Calculated properties

- α-Al2O3, O_i-La_Al complex, charge -1, spin 1/2, about C1 symmetry, nucleus: La with 10 O at 2.16 to 2.97 Å, part of the defect, 2.44 Å from the atom with the most spin: HSE (remark: this charge is never the stable one; the isotropic part lacks core polarization) ¹³⁹La isotropic hyperfine coupling constant -2.56 MHz, b(¹³⁹La) (A∥ = a_iso + 2b) 4.14 MHz
- hexagonal La2O3, V_La-F_O complex, charge -3, spin 1/2, on the O site with 4 La at a mean 2.39 Å, about Cs symmetry, nucleus: La with 7 O at 2.31 to 2.72 Å, 3.96 Å from the atom with the most spin, mean of 2 alike: r²SCAN on HSE06 geometries (remark: hardly checked against measurements for such a metal; the orbital term is left out, and may be large; the isotropic part lacks core polarization) ¹³⁹La isotropic hyperfine coupling constant 15.8 MHz, b(¹³⁹La) (A∥ = a_iso + 2b) 0.19 MHz